First-principles data

At the HSE06 level, CaUSbO2 (I4mm) shows a calculated band-gap energy of 0.00 eV.
According to r2SCAN, EuScAs (I4/mmm) has a calculated band-gap energy of 0.00 eV.
At the r2SCAN level, GdAu3Al7 (R-3c) shows a calculated band-gap energy of 0.00 eV.
At the HSE06 level, sodium dodecahydrododecaborate (Na2B12H12) (P2_1/c) shows a calculated band-gap energy of 6.76 eV.
According to HSE06, PbAlO(BO3) (Pbcn) has a calculated band-gap energy of 3.72 eV.
According to HSE06, C7H9ClO3 (P2_1) has a calculated band-gap energy of 4.40 eV.
At the HSE06 level, CaSn2S5 (P-1) shows a calculated band-gap energy of 1.73 eV.
According to r2SCAN, Ti3CoIr2 (P4/mmm) has a calculated band-gap energy of 0.00 eV.
At the HSE06 level, Ca2InO3F (P4/nmm) shows a calculated band-gap energy of 3.64 eV.
According to HSE06, Ag2GeO2F2 (C2/m) has a calculated band-gap energy of 2.14 eV.
According to HSE06, Ca2Zn(BO3)2 (C2/m) has a calculated band-gap energy of 6.02 eV.
At the r²SCAN+rVV10 level, K3Sc2PaTe6 (C2/m) shows a calculated band-gap energy of 0.00 eV.
According to HSE06, La3AgSiTe7 (P6_3) has a calculated band-gap energy of 1.64 eV.
According to HSE06, CrRhO4 (Cmmm) has a calculated band-gap energy of 0.00 eV.
At the HSE06 level, SrAg2GaF8 (P2/m) shows a calculated band-gap energy of 0.81 eV.
According to HSE06, KGeH2F8 (P-1) has a calculated band-gap energy of 2.75 eV.
According to HSE06, SrMn2P4 (I4/mmm) has a calculated band-gap energy of 0.00 eV.
According to HSE06, potassium bromoplatinate (K2PtBr6) (C2/m) has a calculated band-gap energy of 2.20 eV.
At the r2SCAN level, Na2HF (R-3m) shows a calculated band-gap energy of 4.13 eV.
At the HSE06 level, Li3CrH7 (Cm) shows a calculated band-gap energy of 3.99 eV.
At the r2SCAN level, Co2NiPd (P4/nmm) shows a calculated band-gap energy of 0.00 eV.
According to HSE06, YScCTe (P-6m2) has a calculated band-gap energy of 0.00 eV.
At the r2SCAN level, CoNi2AuAl4 (R-3m) shows a calculated band-gap energy of 0.00 eV.
According to HSE06, Hg3HfS2Cl6 (P2_1/c) has a calculated band-gap energy of 4.04 eV.